Simulation summary

At the DFT-r2SCAN level, a neutral Cr-on-Mn antisite defect in Cr3MnGa2 (#99) (periodic cell with 24 atoms) shows an average displacement of first-nearest-neighbor atoms away from the defect site of 0.002 angstrom and a maximum host-atom displacement of 0.011 angstrom.

According to DFT-r2SCAN, the Ta2Pt4Ni3(001) surface (#12) (thickness t = 7.5 Å) has a mean NN distance of 2.578 angstrom, a geometric slab thickness excluding atomic radii of 6.465 angstrom and a minimum atomic pair distance r_min of 2.544 angstrom.

According to r2SCAN+rVV10, Y2BiSbO8 (#65) has a volume per atom of 14 Å³ per atom.

At the DFT-HSE06 level, Al replacing Ga in pentamagnesium digallide (#15) (1 in every 8 substituted) shows an electronic density of states near the Fermi level (within about 0.4 eV) of 0.290 states/eV per atom.

According to DFT-PBEsol, Si replacing Sn (site 2 of 2) in iron distannide (#69) (1 in every 24 substituted) has a substitutional energy of 0.2 eV.

At the TM level, a sheet of Ti2Sn3S6Se4 (C2/m) (2 layers) shows a workfunction of 6.0 eV.

At the r2SCAN+D3(BJ)-ATM level, the CaIrO4(010) surface (#14) (thickness t = 10.3 Å) shows a magnetic moment of 0.3 μB per atom.

At the DFT-PBEsol level, ScNb2Al (#123) shows an electronic density of states near the Fermi level (within about 0.4 eV) of 0.864 states/eV per atom.

According to r2SCAN+SOC, a neutral Pd vacancy (site 3 of 4) in BaPd8P2 (#12) (33 atoms per supercell, pure elements as reference) (remark: doubtful: it includes the strain energy of another functional's geometry) has a formation enthalpy of 1.4 eV.

At the DFT-r2SCAN level, TiW2NbO8 (Pmm2) (remark: doubtful: it relaxed to a cell whose proportions differ from the given one's by over 8%) shows an electronic density of states near the Fermi level (within about 0.4 eV) of 0.465 states/eV per atom.

At the DFT-PBEsol level, Sc7In (#225) shows an electronic density of states near the Fermi level (within about 0.4 eV) of 1.563 states/eV per atom.

At the DFT-PBEsol level, the Sn5Se5S(100) surface (#12) (thickness t = 12.2 Å) shows a surface energy of 0.6 J/m^2.